When ZnSe (phase not stated) is measured, the density is 5.28 g/cm³ (4 K).
Q: What does rev-vdW-DF2 give for trigonal zinc(II) selenide (P-3m1)?
A: The density is 5.095 g/cm^3, the average nearest-neighbor distance ⟨dNN⟩ is 2.463 Å, the a-axis lattice constant is 4.055 Å, the length of lattice vector c is 6.608 Å and the average distance from the Zn site to its 4 nearest neighbors is 2.513 Å.

Task: estimate the HLE17 result for trigonal HgMg2S3 (P3m1).
Answer: electron band mass 0.27 m_0

When unstrained Fe3Ga (Fm-3m) is measured, the ordered moment is 1.5 μB (for Fe, 298 K, site A).
Q: What does HSE06 give for L12 Fe3Ga (Pm-3m) (uniaxially strained by +1.5% along [111], zero transverse strain)?
A: The density of states within about 0.2 eV of the Fermi energy is 0.400 states/eV per atom, the electron spin polarization in an energy window around EF is -38.87 % and the maximum local spin moment is 2.856 μB.

Q: What does PBEsol+DMFT give for hexagonal Co2Ga2S5 (P6_3/mmc) (lattice fixed to that of Fe2Ga2S5)?
A: The maximum long-time d-shell magnetic moment in the paramagnetic phase is 0.747 μB, the largest equal-time local magnetic moment of any d shell is 1.503 μB and the mass enhancement factor is 2.651.

Task: estimate the r2SCAN result for VNi3 (P63/mmc).
Answer: density of states within about 0.2 eV of the Fermi energy 0.813 states/eV per atom

Task: estimate the PET-MAD-S 1.6 (machine-learned potential) result for tetragonal Tl2NaLaF6 (I4/m) (remark: without LO-TO splitting).
Answer: ω_max(Γ) 439 cm-1

Q: What does vdW-DF2 give for orthorhombic Ag2MgCl2Br2 (Cmmm)?
A: The bulk modulus K is 27 GPa.

Task: estimate the LDA result for C2N4O4Se3 (C2/c).
Answer: electron band mass 2.14 m_0

Task: estimate the LDA result for orthorhombic Hg2AgSb (Amm2) (remark: doubtful: it includes the strain energy of another functional's geometry).
Answer: formation energy per atom 0.2 eV atom⁻¹

Task: estimate the OFR2 result for hexagonal Ti2PtCuAl2 (P-6m2) (-0.8% [1-100] uniaxial strain).
Answer: density of states within about 0.2 eV of the Fermi energy 0.858 states/eV per atom

In the lab, SeO2 (P42/mbc) shows a refractive index of 1.76 (at 589 nm).
Q: What does evGW0@r2SCAN give for tetragonal selenium(IV) oxide (P4_2/mbc)?
A: The strong-absorption onset (α = 10 μm⁻¹) is 6.062 eV, the 589 nm reflectivity is 10.46 %, the refractive index n (λ = 589 nm) is 1.956, the absorption index k at 589 nm is 0.000, the refractive index n (λ = 193 nm) is 2.929 and the absorption index k at 193 nm is 0.511.

Task: estimate the PBEsol result for rhombohedral MgLa2CoO6 (R-3) (+0.8% [0001] uniaxial strain).
Answer: density of states within about 0.2 eV of the Fermi energy 0.555 states/eV per atom, electron spin polarization in an energy window around EF -99.93 %, maximum local spin moment 0.733 μB, ΔE vs. the undeformed cell 0.503 meV per atom and σ_uniaxial (tensile > 0) 1.813 GPa

Q: What does MEAM (force field) give for tetragonal CrNi8 (I4/mmm)?
A: The volume is 11 Å³/atom.

Q: What does r2SCAN+D3(BJ) give for monoclinic C12H12S4 (P2_1/c) (at p = 8 GPa) (remark: without LO-TO splitting)?
A: The ω_max(Γ) is 3169 cm-1.

Task: estimate the HSE06 result for rhombohedral Ga4B3As7 (R3).
Answer: theoretical energy band gap 1.8 eV

Task: estimate the PBEsol result for Cu2MnGeSe4 (Pmn21).
Answer: magnetic moment 0.6 μB per atom

Q: What does PET-OMat-S (machine-learned potential) give for orthorhombic ordered Ga0.75Al0.25P0.25As0.75 (Pmm2) (-3% [100] uniaxial strain)?
A: The volume is 23 Å³/atom.

Q: What does LDA give for monoclinic Mg4Ag2Au4InHg (P2/m) (remark: doubtful: it includes the strain energy of another functional's geometry)?
A: The formation energy per atom is -0.4 eV atom⁻¹.

Q: What does HSE06 give for Mo2FeTe4 (P-1) (on the lattice of Mo2RuTe4)?
A: The average nearest-neighbor distance ⟨dNN⟩ is 2.581 Å and the average distance from the Fe site to its 9 nearest neighbors is 2.647 Å.

Q: What does MS2 give for trigonal TiMoTaC3 (P3m1) (at p = 12 GPa)?
A: The density of states within about 0.2 eV of the Fermi energy is 0.377 states/eV per atom.

Task: estimate the HSE06 result for orthorhombic Au2Cu3NiBi2 (Amm2).
Answer: volume 17 Å³/atom

Task: estimate the HSE06 result for CaAgAs (P-6m2).
Answer: density of states within about 0.2 eV of the Fermi energy 0.114 states/eV per atom

Q: What does evGW0@r2SCAN give for monoclinic HgAlGaSe2Te2 (C2)?
A: The theoretical lowest direct band-gap energy E_dir is 2.144 eV.

Task: estimate the PBEsol result for monoclinic TaTiCo2 (P2_1/m).
Answer: formation energy per atom -0.3 eV atom⁻¹

Q: What does PET-OMat-S (machine-learned potential) give for orthorhombic Y3Cu4As4 (Immm) (remark: without LO-TO splitting)?
A: The ω_max(Γ) is 284 cm-1.

Q: What does HISS+SOC give for tetragonal Sr2Lu2O5 (P4/mmm)?
A: The volume is 16 Å³/atom.

Task: estimate the r2SCAN result for rhombohedral Al7Sb5As2 (R3m) (at p = 1.5 GPa).
Answer: volume 27 Å³/atom

Q: What does HSE12 give for tetragonal MgAgP (P4/nmm)?
A: The theoretical lowest direct band-gap energy E_dir is 0.377 eV, the harmonic mean of the directional hole effective masses is 0.090 m_0, the Voigt–Reuss–Hill shear modulus is 39.11 GPa, the VRH Young's modulus is 101.7 GPa, the C11 is 145.0 GPa and the C12 is 37.71 GPa.

Q: What does r2SCAN give for orthorhombic ordered Sc0.875Al0.125N (Imm2) (at p = 8 GPa)?
A: The electron band mass is 0.42 m_0.

Task: estimate the SevenNet-0 (machine-learned potential) result for chalcopyrite copper aluminium diselenide.
Answer: C44 30.24 GPa, Poisson's ratio (Voigt–Reuss–Hill average) 0.344, polycrystalline longitudinal sound velocity 4.493 km s⁻¹, vt (polycrystal) 2.194 km s⁻¹ and Debye temperature derived from elastic moduli 260.9 K

Task: estimate the PET-OMat-S (machine-learned potential) result for monoclinic Co2Rh3NiAl6 (Pm).
Answer: volume 13 Å³/atom

Q: What does PBEsol give for tetragonal Ta2CrAg (P4/mmm)?
A: The bulk modulus K is 191 GPa.